Computed values

## AsBa6P3 (space group R3, #146), 300 K
r2SCAN+rVV10 results
intragrain lattice thermal conductivity along a for a grain size of 100 nm: 0.79 W/m·K
lattice contribution to the thermal conductivity along b within one grain of size 100 nm: 0.79 W/m·K
lattice thermal conductivity κL of an individual 100 nm crystallite along the c axis: 0.89 W/m·K